compound & space group & case & functional & remark & total magnetic moment per atom [μB per atom] \\
\hline
magnesium chromium vanadium selenide MgCr$_3$VSe$_8$ & R3m, #160 & on the lattice of MgCr3VS8 & GGA-PBEsol & doubtful: this method may have relaxed the cell to another structure than the given one & 0.22 \\
YLuTi2O6 & P-3m1 & - & GGA-PBEsol & - & 0.04 \\
PdCrS4 & P2/m & - & vdW-DF-cx & - & 0.39 \\
FePd$_2$Ni intermetallic & P2/m, #10 & at 8 GPa & DFT-LDA & - & 1.06 \\
ZrFeRu$_4$ intermetallic & F-43m, #216 & - & GAM & - & 0.95 \\
calcium ruthenium lead oxide CaRuPb$_2$O$_6$ & R3, #146 & R3 order with 71% unlike pairs & HSE & - & 0.20 \\
Ti4TaCrB4 & P3m1 & - & HISS & - & 0.31 \\
BaMoAsO$_6$ & P312, #149 & - & r²SCAN & - & 0.11 \\
Fe3In & P63/mmc & - & MS-PBEl & - & 1.87 \\
Ca$_2$CoNi$_3$ intermetallic & C2/m, #12 & - & GGA-PBEsol & - & 0.00 \\
FeNO4 & C2 & - & r²SCAN & - & 0.00 \\
Hf2MnPt9 & P4/mmm & spins alternating (100) planes & HSE & - & 0.00 \\